Calculated properties

* NaSnF in P4/mmm, No. 123: r2SCAN+rVV10 energy width of the hyperbolic regime 3.30 eV, chroma C* 1, lightness L* 84, a* 0.00, b* -1, minimum principal-axis plasma energy ħω_p,min 2.05 eV
* IST in I4/mmm, No. 139: r2SCAN+rVV10 energy width of the hyperbolic regime 0.00 eV, chroma C* 4, lightness L* 80, a* -3, b* -3, minimum principal-axis plasma energy ħω_p,min 4.93 eV
* LiTiPd2 in P4/mmm, No. 123: r²SCAN energy width of the hyperbolic regime 0.00 eV, chroma C* 5, lightness L* 75, a* 2, b* 4, minimum principal-axis plasma energy ħω_p,min 4.02 eV
* tin ditelluride in P3m1, No. 156: r²SCAN energy width of the hyperbolic regime 0.00 eV, chroma C* 3, lightness L* 85, a* -1, b* -3, planar-surface αs 32 %
* Li2In3 in P4/nmm, No. 129: r²SCAN energy width of the hyperbolic regime 0.00 eV, chroma C* 2, lightness L* 91, a* -2, b* -1, minimum principal-axis plasma energy ħω_p,min 4.95 eV
* CsTlPo4 in P4/mmm, No. 123: r2SCAN+rVV10 energy width of the hyperbolic regime 2.67 eV, chroma C* 10, lightness L* 86, a* -2, b* 10, minimum principal-axis plasma energy ħω_p,min 0.46 eV
* SrSbSeF in P21/m: r²SCAN energy width of the hyperbolic regime 0.78 eV, chroma C* 16, lightness L* 67, a* 10, b* 12, planar-surface αs 53 %
* SrIn6Bi in P4/mmm: r²SCAN energy width of the hyperbolic regime 0.00 eV, chroma C* 2, lightness L* 93, a* 0.00, b* 2, minimum principal-axis plasma energy ħω_p,min 5.74 eV
* ordered Ba0.5Sr0.5Tl3 in P4/mmm, No. 123: r²SCAN energy width of the hyperbolic regime 0.00 eV, chroma C* 7, lightness L* 92, a* 0.00, b* 7, minimum principal-axis plasma energy ħω_p,min 6.14 eV
* Ag13OsO6 in Fm-3c: r²SCAN energy width of the hyperbolic regime 0.00 eV, chroma C* 18, lightness L* 79, a* -3, b* 18, minimum principal-axis plasma energy ħω_p,min 2.57 eV
* Ti4CCl4 in P-3m1: r²SCAN energy width of the hyperbolic regime 0.17 eV, chroma C* 3, lightness L* 68, a* 0.00, b* 3, minimum principal-axis plasma energy ħω_p,min 0.01 eV
* Mo2ReSiC in Cmcm, No. 63: r²SCAN energy width of the hyperbolic regime 0.00 eV, chroma C* 4, lightness L* 80, a* 0.00, b* 4, minimum principal-axis plasma energy ħω_p,min 2.76 eV
* TiMo2 in I4/mmm, No. 139: r2SCAN+D4 energy width of the hyperbolic regime 0.00 eV, chroma C* 1, lightness L* 82, a* 1, b* -1, minimum principal-axis plasma energy ħω_p,min 4.45 eV